DFT results

crystal	system	experimental value	functional	electron affinity (EA) [eV]
m-HfO2 (010) surface	10.4 Å slab	HfO2 (phase not stated): electron affinity = 2.7 eV	PBE0@PBE	1.24